Calculated properties

| compound | case | functional | remark | stable charge state q at EF = EV (amorphous La2O3) [e] | stable charge state at the CBM of amorphous La2O3 [e] |
|---|---|---|---|---|---|
| O vacancy in the vicinity of the a-HfO2/a-La2O3 interface | d = 1.2 Å from interface 2 into a-HfO2, first shell 3 Hf / 1 La | TASK | one site in one model; shallow levels aren't counted; a lower structure may be missing | 2 | 0.00 |
| O vacancy in the vicinity of the a-SiO2/a-La2O3 interface | 3.1 Å into the a-La2O3 from interface 1 | HSE06 | one site in one model; shallow levels aren't counted; a lower structure may be missing | 2 | -1 |